DFT results

Ge1 O3 Ti1 in R3̄, sheet, 1 layer | DFT-HSE06 | calculated E_gap 2.9 eV
Ag2 Li1, (001) film, about 14 Å thick ({0001} on the underlying hexagonal axes) | DFT-PBE | density of states within about 0.2 eV of the Fermi energy 0.299 states/eV per atom